Calculated properties

[r²SCAN, averaged at 300 K] β-Ga2O3 [C2/m]: average effective mass of holes = 3.52 m_0